DFT results

Compound, Space group, Case, Theory, Electronic density of states near the Fermi level (within about 0.2 eV) [states/eV per atom]
In3GaN3Sb, Pm, -, r2SCAN+SOC, 0.178
MgZrZn, P4/nmm, +3.6% isotropic strain within the (001) plane, optB88-vdW, 0.688